| Compound | System | Functional | Remark | Equilibrium defect charge for any Fermi-level position in the band gap of 4H-SiC [e] |
|---|---|---|---|---|
| O vacancy near the interface of SiO<sub>2</sub> on the polar faces of 4H-SiC | interface 2 between 4H-SiC (C face, (000-1)) and amorphous SiO<sub>2</sub>, 2.5 Å into the SiO<sub>2</sub>, 2 Si nearest neighbours | r2SCAN meta-GGA | one site in one model; shallow levels aren't counted | 0.00 |